First-principles data

Task: estimate the RPBE result for Ti(0001)-supported W5 cluster (no chemical reaction with the support) (remark: the same calculation in r2SCAN+rVV10 missed its lab check; the slab's magnetism may be an artefact).
Answer: energy of the heaped or upright form less the flat-lying form 0.81 eV

Task: estimate the PBEsol result for a 5-atom cluster of aluminum on an α-cristobalite SiO₂(101) slab terminated with 4.9 single silanols nm⁻² (no chemical reaction with the support) (remark: the same calculation in r2SCAN+rVV10 missed its lab check; may include a change of the surface itself; rests on an intact structure that is metastable against reacting with the surface).
Answer: energy of the heaped or upright form less the flat-lying form -0.20 eV